First-principles data

* Ca5Se4Te [#87]: PET-MAD-S 1.6 (machine-learned potential) (remark: without LO-TO splitting) highest-frequency Γ mode without LO–TO splitting 230 1/cm
* Pd2NiGe4 [#166]: PET-OMat-S (machine-learned potential) (remark: without LO-TO splitting) highest-frequency Γ mode without LO–TO splitting 256 1/cm
* Ti6Bi2P [#189]: MACE-MPA-0 (machine-learned potential) (remark: without LO-TO splitting) highest-frequency Γ mode without LO–TO splitting 426 1/cm
* LaRh2Si2N [I4/mmm]: PET-OMat-S (machine-learned potential) (remark: without LO-TO splitting) highest-frequency Γ mode without LO–TO splitting 935 1/cm